Computed values

[r2SCAN] monoclinic ZrO2 (P21/c), N on O's site next to N on O's site, in its lowest form at each charge (remark: the supercell may bias an open shell's anisotropy; not checked against measurements): linear strain dependence of the formation energy under in-plane biaxial tension on (001), defect charge +3, Fermi level pinned at the valence band edge = -7 meV/%, strain sensitivity of the charged-state formation energy at the VBM, q = +3, uniaxial tensile stress along [100], signed per unit tensile strain = 38 meV/%
[r2SCAN] α-quartz SiO₂ (P3₂21, No. 154), complex of S substituting for O and Sn substituting for Si (S_O–Sn_Si), lowest-energy configuration for each charge state (remark: the supercell may bias an open shell's anisotropy; not checked against measurements): linear strain dependence of the formation energy under in-plane biaxial tension on (001), defect charge +1, Fermi level pinned at the valence band edge = -98 meV/%, strain derivative of the defect formation energy for uniaxial stress along [100] (tensile strain positive), charge state +1, E_F at the VBM, minimum over defect orientations = -86 meV/%, maximum strain derivative of the defect formation energy over orientations, uniaxial tension along [100], charge state +1, Fermi level at the VBM = 22 meV/%
[DD-r2SCAN] alpha-Al2O3 (R-3c), Mg on Al's site next to interstitial Cu, in its lowest form at each charge (remark: the supercell may bias an open shell's anisotropy; not checked against measurements): linear strain dependence of the formation energy under in-plane biaxial tension on (001), defect charge +1, Fermi level pinned at the valence band edge = -96 meV/%, strain derivative of the defect formation energy for uniaxial stress along [100] (tensile strain positive), charge state +1, E_F at the VBM, minimum over defect orientations = -48 meV/%, maximum strain derivative of the defect formation energy over orientations, uniaxial tension along [100], charge state +1, Fermi level at the VBM = -7 meV/%
[r2SCAN] periclase (MgO), complex of Ti substituting for Mg and an O monovacancy (Ti_Mg–V_O), lowest-energy configuration for each charge state (remark: the supercell may bias an open shell's anisotropy; not checked against measurements): min. slope of formation energy vs. (001) biaxial tensile strain across orientational variants of the defect, q = +1, E_F = VBM = -77 meV/%, biaxial strain coefficient of the defect formation energy ((001) plane, tensile positive), highest value over all orientations, charge state +1, Fermi energy at the valence-band edge = -37 meV/%, strain derivative of the defect formation energy for uniaxial stress along [110] (tensile strain positive), charge state +1, E_F at the VBM, minimum over defect orientations = -37 meV/%, maximum strain derivative of the defect formation energy over orientations, uniaxial tension along [110], charge state +1, Fermi level at the VBM = -18 meV/%
[r2SCAN] hexagonal GeO₂, complex of Hf substituting for Ge and N substituting for O (Hf_Ge–N_O), lowest-energy configuration for each charge state (remark: the supercell may bias an open shell's anisotropy; not checked against measurements): linear strain dependence of the formation energy under in-plane biaxial tension on (001), defect charge +1, Fermi level pinned at the valence band edge = -39 meV/%, strain derivative of the defect formation energy for uniaxial stress along [100] (tensile strain positive), charge state +1, E_F at the VBM, minimum over defect orientations = -61 meV/%, maximum strain derivative of the defect formation energy over orientations, uniaxial tension along [100], charge state +1, Fermi level at the VBM = 42 meV/%
[r2SCAN] beta-Si₃N₄ (P6₃/m, No. 176), complex of Hf substituting for Si and a Si-on-N antisite defect (Hf_Si–Si_N), lowest-energy configuration for each charge state (remark: the supercell may bias an open shell's anisotropy; not checked against measurements): dE_f/dε for biaxial strain in the (001) plane, tension positive, q = 0 = -377 meV/%, lowest slope of formation energy vs. tensile strain among defect orientations, uniaxial stress along [100], charge 0 = -179 meV/%, strain sensitivity of the defect formation energy under [100] uniaxial tensile stress, signed maximum over orientations (q = 0) = 8 meV/%
[HSE06] bixbyite In2O3 (Ia-3), N on O's site next to Zn on In's site, in its lowest form at each charge (remark: the supercell may bias an open shell's anisotropy; not checked against measurements): min. slope of formation energy vs. (001) biaxial tensile strain across orientational variants of the defect, q = +2, E_F = VBM = -96 meV/%, biaxial strain coefficient of the defect formation energy ((001) plane, tensile positive), highest value over all orientations, charge state +2, Fermi energy at the valence-band edge = 13 meV/%, strain derivative of the defect formation energy for uniaxial stress along [110] (tensile strain positive), charge state +2, E_F at the VBM, minimum over defect orientations = -42 meV/%, maximum strain derivative of the defect formation energy over orientations, uniaxial tension along [110], charge state +2, Fermi level at the VBM = 35 meV/%
[HSE06] monoclinic Ga₂O₃, complex of C substituting for O and Zn substituting for Ga (C_O–Zn_Ga), lowest-energy configuration for each charge state (remark: the supercell may bias an open shell's anisotropy; not checked against measurements): dE_f/dε for biaxial strain in the (001) plane, tension positive, q = 0 = -217 meV/%, slope of defect formation energy vs. axial tensile strain, uniaxial stress in the [100] direction, q = 0 = -114 meV/%